{"formula": "amorphous InGaZnO₄ with a low mass density of 5.53 g cm⁻³", "case": "Ga atom (bonded to 4 O at 1.81 to 1.86 Å) (the 3rd highest in coupling of 3 such), quenched structure 1, no defects", "xc": "r2SCAN with semicore states", "remark": "such values missed their lab check; a learned potential made the glass", "⁷¹Ga C_Q [MHz]": 11.1}
{"formula": "amorphous Ga2O3", "case": "Ga atom (bonded to 4 O; 3.66 Å from the defect) at interstitial H (charge -1; as a hydroxyl; nearest metals Ga at 2.4 Å, Ga at 2.7 Å, Ga at 3.6 Å, Ga at 3.7 Å and Ga at 3.7 Å)", "xc": "LAK on r2SCAN geometries", "remark": "such values missed their lab check; a learned potential made the glass; metals trap two of the electrons, and in HSE06 such forms are almost never as stable as charge +1", "⁷¹Ga C_Q [MHz]": -23.1}